| formula | space group | system | functional | result |
|---|---|---|---|---|
| PdAsSe | Immm, no. 71 | - | PBE+D3(BJ) | maximum first-shell bond length around palladium 2.868 Å |
| Pt3PdSi4 | Pmc21 | -1.5% uniaxial strain along [100] | GGA-PBEsol | maximum first-shell bond length around palladium 2.895 Å; mean transverse normal strain 0.549 % |
| Zn4PdPt3 | Pmm2, no. 25 | +2.25% biaxial strain in the (001) plane | GGA-PBEsol | maximum first-shell bond length around palladium 2.812 Å; strain component in the direction normal to (001) -3.267 % |
| orthorhombic palladium monogermanide | - | -1% biaxial strain in the (010) plane | GGA-PBEsol | maximum first-shell bond length around palladium 2.940 Å; strain component in the direction normal to (010) 1.480 % |
| PdNiSi2 | P21 | +1% biaxial strain in the (010) plane | GGA-PBE | maximum first-shell bond length around palladium 3.039 Å; strain component in the direction normal to (010) -1.654 % |
| AuPdTi2 | Pmm2, no. 25 | +0.75% uniaxial strain along [001] | GGA-PBEsol | maximum first-shell bond length around palladium 2.913 Å; mean transverse normal strain -0.219 % |